Computed values

Q: What does HSE06 give for O vacancy near the amorphous ZrO2/amorphous Al2O3 interface (mixed Al/Zr coordination (2 Al, 1 Zr), 0.5 Å inside a-Al2O3 from interface 2) (remark: one site in one model; this method missed its lab check)?
A: The transition level above valence band of amorphous ZrO2 (+1/0) is 3.12 eV, the transition level below conduction band of amorphous ZrO2 (+1/0) is 1.94 eV, the transition level above valence band of amorphous Al2O3 (+1/0) is 2.74 eV and the transition level below conduction band of amorphous Al2O3 (+1/0) is 2.70 eV.